r²SCAN gives Ag9AuSn4 (P1) (far pair) a cell length a of 7.270 Å, a b-axis length of 9.282 Å, a c of 9.305 Å and a minimum distance between the two gold atoms of 5.027 Å.
r²SCAN gives tetragonal Y4Cu4O4SeS3 (I4mm) a volume per atom of 15.5 Å³ per atom.
PBEsol predicts that monoclinic ordered Cs1.5Rb0.5AgP0.5As0.5 (Pm) (remark: doubtful) has an electron effective mass m* of 0.41 m_e.
LDA gives the (010) surface of Sc3NO3 (P21/m) (7.8 Å film) an E_vac − E_VBM of 4.84 eV.
HSE06 predicts that a neutral Rh vacancy in Zr6RhSn (Pm-3) (32-atom cell) has an electronic density of states near the Fermi level (within about 0.4 eV) of 0.877 states/eV per atom.
r²SCAN gives tetragonal CaCo4Sn6 (I-42m) an electronic density of states near the Fermi level (within about 0.4 eV) of 0.439 states/eV per atom.
r²SCAN gives neutral Cu on the Te site (Cu_Te) (next to 1 Cu, 1 Hg and 2 In) in monoclinic CuHgInTe3 (Cm) (36-atom cell, from the pure elements) (remark: doubtful) a formation enthalpy of 2.72 eV.
r²SCAN gives the trigonal ScGaAl2O6 (10-10) surface (P-3m1) (8.2 Å film) a computed minimum direct band gap of 3.034 eV.
PBEsol+D3(BJ) predicts that the tetragonal NpAsS (100) surface (P4/nmm) (3.8 Å film) has a magnetic moment per atom of 1.29 Bohr magnetons per atom.
PBEsol gives a Cd atom occupying a Pt lattice site (Cd_Pt) in L12-ordered CoPt3 (1 in 24) a cell length a of 3.839 Å, a ⟨dNN⟩ (dopant site, 12-fold coordination) of 2.745 Å and a ΔV/V (per-atom volumes) of 0.709 %.
r²SCAN+D3(BJ) gives 2H-SnS2 a cell length a of 3.658 Å and a c of 5.939 Å. In experiments on it, a = 3.64 Å (hP3).
HSE06 gives orthorhombic ordered Ga0.8Al0.2N (Imm2) a cell length a of 3.162 Å, a b-axis length of 15.81 Å and a c of 4.469 Å.
HSE06 gives orthorhombic Ba2Mn2CoNiP4 (C222) an electronic density of states near the Fermi level (within about 0.4 eV) of 0.267 states/eV per atom, a highest Γ-point phonon frequency of the simulation cell of 422.7 cm-1 and an excess enthalpy over a mechanical mixture of I-4m2 BaMnCoP2 and I-4m2 BaMnNiP2 of -9.597 meV atom⁻¹.
PBEsol gives Zn substituting for Al (site 4 of 4) in InGa3Al4N8 (P3m1) (1 in 12) (remark: doubtful) a net spin magnetization integrated over the cell of 0.276 μ_B and a maximum spin magnetic moment on a single atom of 0.034 μ_B.
OFR2 predicts that orthorhombic NiTi (Pnma) has an electronic density of states near the Fermi level (within about 0.2 eV) of 0.872 states/eV per atom.
PBEsol gives an In atom occupying a vanadium lattice site (In_V) in hexagonal WVS2Te2 (P-6m2) (1 in 4) an electronic density of states near the Fermi level (within about 0.4 eV) of 0.577 states/eV per atom, a spin polarization P close to the Fermi level of 16.40 %, a net spin magnetization integrated over the cell of 3.218 μ_B and a maximum spin magnetic moment on a single atom of 1.123 μ_B.
MACE-MPA-0 (machine-learned potential) gives the hexagonal CaHgO2 (11-20) surface (P6_3/mmc) (3.6 Å film) (remark: doubtful) a surface energy σ of 0.43 J/m2.
r²SCAN+D3(BJ)-ATM gives the (10-10) surface of SrPdIn (P-62m) (19.6 Å film) a WF of 2.52 eV.
r²SCAN predicts that neutral Hg on the Zn site (Hg_Zn) (site 2 of 5) in monoclinic ordered Hg0.375Zn0.625S0.5Se0.5 (Pm) (32-atom cell, from the pure elements) has a formation enthalpy of 1.47 eV.
B1WC predicts that CdSe (Fm-3m) (remark: doubtful) has a computed widest DOS gap near the Fermi level EF of 0.341 eV and a computed gap between the highest occupied and lowest unoccupied levels of 0.341 eV. In experiments on CdSe (P63mc), the band gap is 1.74 eV (300 K).
LDA predicts that an Au atom occupying an Al lattice site (Au_Al) in cubic AlN (F-43m) (1 in 16) (remark: doubtful: it includes the strain energy of another functional's geometry) has a substitution energy of 7.99 eV.
r²SCAN predicts that Cu4Zn2SnGeSeS3Te4 (Cm) has a volume per atom of 23.8 Å³ per atom.
r²SCAN predicts that a (100) thin film of Y2Au2Pb (about 8 Å thick) (remark: doubtful) has an electronic density of states near the Fermi level (within about 0.2 eV) of 0.615 states/eV per atom.
LDA gives LiCa2Y3S6 (C2/m) (remark: doubtful: it includes the strain energy of another functional's geometry) an E_f of -2.20 eV/atom.
HSE06 gives the tetragonal V2MoAu (101) surface (P4/nmm) (9.0 Å film) a WF of 4.05 eV.
OFR2 predicts that tetragonal CdO (I4/mcm) has an electronic density of states near the Fermi level (within about 0.2 eV) of 0.098 states/eV per atom.
r²SCAN+D3(BJ) gives monoclinic Mg2Zn4S5N (Pc) (far pair) an energy of the pair relative to the two isolated defects of -0.257 eV.
PBEsol gives tetragonal RbLiZnO2 (I-4m2) a computed widest DOS gap near the Fermi level EF of 2.251 eV and a computed gap between the highest occupied and lowest unoccupied levels of 2.251 eV.
SevenNet-l3i5 (machine-learned potential) predicts that tetragonal ordered BaHf0.5Zr0.25Ti0.25S3 (I4mm) has a volume per atom of 24.8 Å³ per atom.
PBEsol gives a two-dimensional (2D) nanosheet of TiS2 a WF of 5.76 eV.
r²SCAN predicts that a neutral Zn-site vacancy (V_Zn) in tetragonal SrPd2ZnGa (I-4m2) (25-atom cell) (remark: doubtful: the cell's symmetry or starting geometry may have kept it from a lower structure) has an average outward movement of the atoms coordinating the defect site of -0.591 Å and a largest host-atom relaxation distance of 0.604 Å.
r²SCAN+rVV10 predicts that a Cu atom occupying a Mn lattice site (Cu_Mn) in tetragonal CrMnPd6 (P4/mmm) (1 in 4) has a substitution energy of 1.27 eV.